Calculated properties

r2SCAN predicts that zinc-blende boron monophosphide (110) (space group F-43m, #216) (film thickness 14.4 Å) has an electron affinity of 5.09 eV. PBE+D3(BJ) gives Ga4TeSe2S (space group P3m1) an a-axis lattice constant of 3.817 Å and a c-axis lattice parameter of 15.97 Å. PBEsol predicts that rock-salt scandium monobismuthide (001) (film thickness 15.0 Å) has a near-Fermi-level density of states (DOS, window half-width ≈ 0.2 eV) of 0.196 states/eV per atom. PBEsol predicts that AlGa2P2As (space group Cm, #8) has a lowest Γ-point phonon frequency excluding acoustic modes (imaginary reported as negative) of 86.40 cm-1. PBEsol predicts that SnInCu2Au2 (space group I4mm, #107) has an a-axis lattice constant of 3.993 Å, a c-axis lattice parameter of 13.24 Å, a D_calc of 11.87 g/cc, a mean nearest-neighbour distance of 2.680 Å and a minimum nearest-neighbour distance of 2.641 Å. r2SCAN gives NbVC2 (11-20) (space group P-6m2, #187) (film thickness 7.3 Å) a near-Fermi-level density of states (DOS, window half-width ≈ 0.2 eV) of 0.391 states/eV per atom. r2SCAN+D3(BJ) gives a niobium-on-titanium substitution (Nb_Ti) in HfTiO4 (hafnium titanate) (space group I-4m2, #119) (on 1 of 5 sublattice sites) (remark: doubtful) a net spin magnetic moment per cell of 0.109 μ_B and a largest single-site spin moment (m_max) of 0.020 μ_B. r2SCAN predicts that a sheet of HfZrP2ICl has an electron affinity of 4.44 eV. PBEsol predicts that Sn2CuAu (space group P-3m1, #164) (remark: without LO-TO splitting) has an ω_max(Γ) of 210 cm-1. r2SCAN predicts that Zr2SiGeO8 (space group Pmmm, #47) has an effective mass of electrons of 0.43 m_0. LDA predicts that hexagonal cadmium(II) telluride (remark: doubtful: it includes the strain energy of another functional's geometry) has a ΔEf of -0.31 eV per atom. When CdTe (F-43m) is measured, the formation enthalpy is -92.47 kJ/mol. PBEsol gives PtSeTe (010) (space group Cm, #8) (film thickness 7.8 Å) a near-Fermi-level density of states (DOS, window half-width ≈ 0.2 eV) of 0.558 states/eV per atom. PBEsol predicts that a neutral aluminum-on-indium antisite defect (Al_In) in InAlGa2O6 (space group R3, #146) (40-atom supercell) has an average nearest-neighbor outward relaxation at the defect site of -0.170 Å and a largest displacement magnitude among host-lattice atoms of 0.241 Å. PBEsol predicts that TaTiSi4 (space group P2_1/m, #11) has a near-Fermi-level density of states (DOS, window half-width ≈ 0.4 eV) of 0.413 states/eV per atom. PBEsol gives anti-NiAs-type niobium(III) nitride (10-10) (film thickness 10.3 Å) a near-Fermi-level density of states (DOS, window half-width ≈ 0.2 eV) of 0.525 states/eV per atom. HSE06@PBE gives N substituting for O in α-quartz SiO2 (space group P3221) (5.56% N) a theoretical largest energy gap near the Fermi level of 3.722 eV, a theoretical HOMO-LUMO energy gap ΔEHL of 2.883 eV, a net spin magnetic moment per cell of 1 μ_B and a largest single-site spin moment (m_max) of 0.283 μ_B. Experiment gives undoped SiO2 (quartz, P3121) a band gap of 9.0 eV (approximate).